DFT results

HSE03 gives SnRh₄Ca₄Si₂GeN₄ (Pm, #6) an electronic DOS in a window of about ±0.4 eV centered on the Fermi energy of 0.165 states/eV per atom and a mixing enthalpy with respect to P21/m Ca₂Rh₂SiGeN₂ and P21/m Ca₂Rh₂SnSiN₂ of 3.855 meV/atom. r2SCAN+rVV10+SOC predicts that Al₇Ag₅ (Pm, #6) has an electronic DOS in a window of about ±0.4 eV centered on the Fermi energy of 0.257 states/eV per atom. rev-vdW-DF2 predicts that Sn₅Ga₃Ba₂ (P4̄m2, #115) has an electronic DOS in a window of about ±0.4 eV centered on the Fermi energy of 0.448 states/eV per atom. optB88-vdW gives SnIn₄Zn₃Ba₂ (P4̄m2, #115) an electronic DOS in a window of about ±0.4 eV centered on the Fermi energy of 0.376 states/eV per atom.